DFT results

According to DD-PBE0 on HSE06 geometries, a defect pair of a H interstitial and a missing O atom (Hᵢ–v_O) in monoclinic zirconium(IV) oxide (charge -2, spin 1/2, on the O site with 4 Zr at a mean 2.21 Å, about C1 symmetry, nucleus: Zr with 6 O at 2.11 to 2.29 Å, with the most spin) (remark: hardly checked against measurements for such a metal; the orbital term is left out, and may be large; the isotropic part lacks core polarization) has an axial hyperfine parameter b of ⁹¹Zr (defined by A∥ = a + 2b) of 7.59 MHz.
According to HSE06, interstitial O in HfZrO4 [Pc] (polar orthorhombic phase, Hf and Zr in alternate (001) planes, charge +1, spin 1/2, about C1 symmetry, nucleus: Zr with 7 O at 2.03 to 2.28 Å, 4.57 Å from the atom with the most spin) (remark: this charge is never the stable one; the isotropic part lacks core polarization) has an axial hyperfine parameter b of ⁹¹Zr (defined by A∥ = a + 2b) of -0.71 MHz.